Computed values

Ta$_3$Rh$_4$In in Pmma, no. 51 was studied in DFT-r2SCAN, where its minimum tantalum–rhodium bond distance d$_{min}$ equals 2.71 Å and its minimum rhodium–indium bond distance d$_{min}$ equals 2.78 Å.